First-principles data

## LuZrTc4 [F-43m]
r2SCAN meta-GGA results
magnetic moment: 0.0 μB per atom

## CsPoF5 [P4mm]
DFT (PBEsol) results
magnetic moment: 0.0 μB per atom